{"formula": "As1 La2 O8 Ta1", "sg": "Cm, #8", "case": "-3% biaxial strain parallel to (001)", "xc": "PBEsol", "strain energy per atom [meV/atom]": 7.495, "direction-averaged in-plane stress σip (positive for tension) [GPa]": -3.102}
{"formula": "antifluorite Mg2Sn", "sg": "Fm-3m, #225", "case": "+4.5% [001]/[110] shear strain", "xc": "optB88-vdW", "remark": "doubtful: differences from other cells or methods may come from unequal k-meshes, smearings or other settings", "strain energy per atom [meV/atom]": 5.872}
{"formula": "Zr4V4W3Re", "sg": "C2/m", "case": "+1% uniaxial strain along [100]", "xc": "AM05", "strain energy per atom [meV/atom]": 0.868, "tension-positive uniaxial stress [GPa]": 1.559}
{"formula": "Fe2 Mn1 Ni3", "sg": "Pmmm, #47", "case": "-1.2% biaxial strain parallel to (100)", "xc": "MEAM (force field)", "strain energy per atom [meV/atom]": 3.390, "direction-averaged in-plane stress σip (positive for tension) [GPa]": -3.974}
{"formula": "Al1 C2 Cr4 Ga1", "sg": "P-6m2, #187", "case": "(0001) plane strained biaxially by +1%, remaining dimensions unchanged", "xc": "PET-MAD-S 1.6 (machine-learned potential)", "strain energy per atom [meV/atom]": 3.189, "direction-averaged in-plane stress σip (positive for tension) [GPa]": 4.472}
{"formula": "Hf1 S2 Se2 Sn1", "sg": "P3m1, #156", "case": "-3.6% biaxial strain parallel to (0001)", "xc": "PBE+D3(BJ)", "strain energy per atom [meV/atom]": 31.11, "direction-averaged in-plane stress σip (positive for tension) [GPa]": -6.157}
{"formula": "Mg2STe", "sg": "P3m1", "case": "-1.2% biaxial strain in the (11-20) plane", "xc": "PBE", "strain energy per atom [meV/atom]": 1.601, "direction-averaged in-plane stress σip (positive for tension) [GPa]": -0.736}
{"formula": "Cd1 Hg1 S1 Se1", "sg": "R3m, #160", "case": "(0001) plane strained biaxially by -4.5%, remaining dimensions unchanged", "xc": "PBEsol", "strain energy per atom [meV/atom]": 48.83, "direction-averaged in-plane stress σip (positive for tension) [GPa]": -6.889}
{"formula": "1T-HfSe2", "sg": "P-3m1, #164", "case": "uniaxial ε_[11-20] = -1.5%, ε⊥ = 0", "xc": "r2SCAN+rVV10", "strain energy per atom [meV/atom]": 2.428, "tension-positive uniaxial stress [GPa]": -2.009}
{"formula": "Se1 Te1 Zr1", "case": "nanosheet, εyy = +1.6%, other strain components zero, y in-plane and ⊥ shortest lattice vector", "xc": "PET-OMat-S (machine-learned potential)", "strain energy per atom [meV/atom]": 1.541, "uniaxial stress as force per unit width (positive for tension) [N/m]": 0.700}
{"formula": "Ga1 In1 Sb2", "sg": "P3m1, #156", "case": "(0001) plane strained biaxially by +2%, remaining dimensions unchanged", "xc": "PBEsol", "strain energy per atom [meV/atom]": 7.328, "direction-averaged in-plane stress σip (positive for tension) [GPa]": 2.064}
{"formula": "CdZnSn2Sb4", "sg": "I-4", "case": "-3% uniaxial strain along [100], other dimensions held", "xc": "PBE", "strain energy per atom [meV/atom]": 5.728, "tension-positive uniaxial stress [GPa]": -1.742}